First-principles data

| Crystal | Symmetry | Case | Functional | Remark | ³¹P Fermi contact hyperfine constant [MHz] | ³¹P anisotropic hyperfine coupling constant b (A∥ = a + 2b) [MHz] |
|---|---|---|---|---|---|---|
| zinc-blende gallium(III) phosphide | F4̄3m | V(P)–Mg(Ga) pair, charge +1, spin 1/2, about C3v symmetry, nucleus: P with 4 Ga at 2.36 to 2.37 Å, 5.78 Å from the atom with the most spin, mean of 3 alike | DD-PBE0 on HSE06 geometries | this charge is never the stable one; the isotropic part lacks core polarization | 8.40 | 2.94 |